Simulation summary

Within PBE0-D3(BJ)//ωB97X-D3(BJ), the gas-phase ion-pair formation e⁻ + WF5(SMe) → WF5⁻ + SMe⁺ + e⁻ (remark: not checked against measurements) is found to have a 0 K thermochemical threshold energy of 9.21 eV.
Within rev-vdW-DF2, NH₂ adsorbed on NH-precovered Ru(0001) with 9.8 NH per nm² (periodic surface cell of 1.02 square nanometres) (remark: this method missed its lab check on clean surfaces; the layer rearranges into a higher form than its reference, and a lower one may exist) is found to have an E_form using NH₃ gas and H₂ gas as references of 0.04 eV and a ΔΔE_ads vs. clean surface (positive = weaker binding) of 0.79 eV.
BiI3-type vanadium(III) bromide was studied in rev-vdW-DF2 (remark: not checked against measurements; open d shells are described poorly without a U), where its heat of formation at 298 K from solid vanadium and Br₂ gas at 1 bar, with harmonic phonons equals -1.113 eV atom⁻¹.
the gas-phase reaction CO → C + O was studied in a collision-limit estimate on CCSD(T)//PBE0-D3(BJ) with Lindemann falloff (remark: not checked against measurements), where its log10 of the upper-bound first-order rate constant (s⁻¹) at 300 °C under 100 Pa of N₂ equals -89.2.
Within HSE06 on r2SCAN+rVV10 geometries, wurtzite GaN with Dy on 33.3% of the cation sites (stress-free, one quasi-random Ga32Dy16N48 cell, lowest unconstrained path found for polarization reversal in 48 formula units) (remark: not checked against measurements) is found to have an activation barrier for ferroelectric switching of 46.5 meV per formula unit.
The reaction [C5H7O2]* + Ru(tmm)(CO)3 → [C5H7O2]Ru(tmm)(CO)2* + CO (Ru(tmm)(CO)3 = tricarbonyl(trimethylenemethane)ruthenium) at a full inhibitor layer of acetylacetone (enol) (bound by Hacac + OH* → C5H7O2* + H2O; 2.8 per nm²) on wurtzite-type CoO(0001) surface with a bridging OH coverage of 5.7 nm⁻² (model of the native oxide of Co) (surface cell area 1.40 nm², p = 10 Pa) was studied in transition-state theory on r2SCAN+rVV10 (remark: not checked against measurements; from a constrained structure, not a true saddle; other bonds change too; with estimated vibrations), where its base-10 logarithm of the Arrhenius A factor for reaction from the adsorbed precursor state in s⁻¹ at 250 °C equals 13.0 and its base-10 logarithm of the unimolecular rate constant from the adsorbed state in s⁻¹ at 250 °C equals -30.9.
Within hybrid DFT (HSE06), a Si dangling bond bonded to two Si atoms and one Ge atom near the SiO₂/strained Si₀.₇₅Ge₀.₂₅(110) interface, Si₀.₇₅Ge₀.₂₅ at the in-plane lattice constant of Si (d_int = 0.9 Å (in Si₀.₇₅Ge₀.₂₅, from interface #2)) (remark: one site in one model; this method failed its lab check on Si and SiC) is found to have an ε(0/-1) − E_VBM, Si₀.₇₅Ge₀.₂₅ of 0.89 eV, a (0/-1) charge transition level below the CBM of Si₀.₇₅Ge₀.₂₅ of 0.00 eV, a (0/-1) charge transition level above the VBM of amorphous SiO₂ of 4.76 eV and a CTL (0/-1) depth below the a-SiO₂ CBM of 2.71 eV.
Within DFT (r2SCAN), an O atom (bonded to 3 In; 3.07 Å from the defect) at an O vacancy holding one H (charge +1; as H on metal; the missing O was bonded to 3 In; nearest metals In at 2.1 Å, In at 2.2 Å, In at 2.3 Å, In at 3.5 Å and In at 3.8 Å) in amorphous oxide with a metal composition of In:Ga:Zn = 10:1:1 (remark: such values missed their lab check; a learned potential made the glass) is found to have a NQCC C_Q for ¹⁷O of 6.31 MHz and a η (EFG) of 0.29.
Within transition-state theory on RPBE with r2SCAN+rVV10's prefactor, Ru on Ir(111)-supported pseudomorphic bilayer Pt (one adatom) (remark: not checked against measurements; the added element's arrangement is assumed) is found to have a Γ_hop per path in the easiest direction at 25 °C of 3.6e+09 s⁻¹, a Γ_hop per path in the easiest direction at 100 °C of 1.3e+10 s⁻¹ and a Γ_hop per path in the easiest direction at 250 °C of 5.9e+10 s⁻¹.
Within transition-state theory on r2SCAN+rVV10, MoOCl4 adsorbed on TiN (100), bare (1.16 nm² periodic slab model) (remark: not checked against measurements; the adsorbed molecule has a nearly broken bond) is found to have an Arrhenius activation energy of molecular desorption at 250 °C of 6.02 eV, a log10 of the attempt frequency for molecular desorption in s⁻¹ at 250 °C of 18.5, a common logarithm of k_des in s⁻¹ for the molecularly adsorbed species leaving intact at 150 °C of -53.1, a common logarithm of k_des in s⁻¹ for the molecularly adsorbed species leaving intact at 250 °C of -39.4, a common logarithm of k_des in s⁻¹ for the molecularly adsorbed species leaving intact at 350 °C of -30.1 and a common logarithm of k_des in s⁻¹ for the molecularly adsorbed species leaving intact at 450 °C of -23.4.
Within harmonic transition-state theory on RPBE//rev-vdW-DF2, AlH(CH₃)₂Br(a) → AlH(CH₃)Br(a) + CH₃(a), Al₃Sc(111), Al/Sc termination (remark: only an estimate, as no saddle converged; further bonds break past the saddle) is found to have a log10(kf/s⁻¹) at 200 °C of 0.6, a log10(kf/s⁻¹) at 300 °C of 2.6, a log10(kf/s⁻¹) at 400 °C of 4.0 and a log10 of the backward rate constant in site⁻¹ s⁻¹ at 300 °C and unit coverages of 3.6.
Within ωB97M-V/SMD//B3LYP-D4, the aqueous cleavage of the B-O bond of B(OH)2-OSi(OH)3 (a cluster model of borosilicate glass) by acid hydrolysis with H3O⁺ (1 further explicit water, etchant at 1 mol/L, associative path) (remark: this method missed its lab check; with so few waters the separated reactants lie too high, so the etchant seems too reactive) is found to have a ΔG‡ at 25 °C (maximum rise in G from the reactants or any prior minimum) of 73.6 kJ/mol, a base-10 logarithm of the per-bond Eyring rate in s⁻¹ at 25 °C and an etchant concentration of 1 mol L⁻¹ of -0.1 and a decimal logarithm of the second-order Eyring rate coefficient per bond in dm³ mol⁻¹ s⁻¹ at 25 °C and infinite dilution of -0.1.
An O atom (neighbours In at 2.08 Å (which has 6 O), In at 2.10 Å (5 O), In at 2.10 Å (5 O)) in amorphous oxide with a metal composition of In:Ga:Zn = 3:1:2 (quenched, defect-free, sample ID 4) was studied in r2SCAN ΔSCF (remark: not checked against measurements; a learned potential made the glass), where its O 1s core-level binding energy shift relative to the O average in the defect-free film equals -0.78 eV.
Within B3LYP-D4/C-PCM, the intermediate in the aqueous cleavage of the Si-O bond of SiH(OSiH3)2-OSiH3 (a cluster model of hydrogen silsesquioxane) by OH⁻ (3 further explicit waters, etchant at 1 mol/L, associative path; at this point: adduct) is found to have a Si–O(leaving group) distance of 1.783 Å.
An In atom (bonded to 4 O; to 5 O without the defect; 2.44 Å from the defect) at an O vacancy (charge +2; the missing O was bonded to 3 In and 1 Zn; nearest metals Zn at 1.9 Å, In at 2.1 Å, In at 2.4 Å, In at 2.9 Å and In at 3.3 Å) in amorphous In-Zn oxide (In:Zn = 2:1) was studied in DFT (r2SCAN) (remark: such values missed their lab check, which had only other elements; a learned potential made the glass; includes a lasting rearrangement of the glass), where its ¹¹⁵In quadrupolar coupling constant C_Q equals -248 MHz and its η (EFG) equals 0.50.
Within r2SCAN + Boltzmann transport with a constant mean free path, tetragonal RuSn₂ (I4/mcm) (structure optimized with r2SCAN) (remark: this method missed its lab check) is found to have a nH(295 K) from the magnitude of the mean Hall coefficient of 3.95 ×10²² cm⁻³ and a Hall mobility at 295 K divided by the mean free path in nm of 1.44 cm²/Vs.